{"compound": "decomposition of adsorbed Si(CH3)2 to adsorbed SiCH3 and adsorbed CH3 on the Cu(111) surface", "method": "r2SCAN+rVV10//rev-vdW-DF2", "remark": "the same calculation in rev-vdW-DF2 missed its lab check", "activation energy from the adsorbed reactant [eV]": 0.99}
{"compound": "cyclo[C(CH2CH3)CH2CH2CH2CH2CH2]* → cyclo[C(CH2CH3)CH2CH2CH2CH2CH]* + H* on Mo(110)", "method": "r2SCAN+rVV10//rev-vdW-DF2", "remark": "the same calculation in rev-vdW-DF2 missed its lab check", "activation energy from the adsorbed reactant [eV]": 0.20}